pristine tungsten (110) substrate, surface W atom (bonded to 10 W, and to Si of the adsorbate; level with the adsorbate-free surface's top heavy atom) beside the adsorbed product of the step SiH3* → SiH2* + H* (earlier: SiH4 dissociates at its bond to H), coverage 0.88 per nm²
functional: PBEsol ΔSCF on r2SCAN+rVV10 geometries
remark: its lab check passed, but had no case like this; the product may have lower forms
binding energy of the W 4f7/2 photoemission line (zero at the Fermi level, calibrated using one measured line): 31.24 eV
W 4f7/2 binding energy shift relative to the substrate peak: -0.15 eV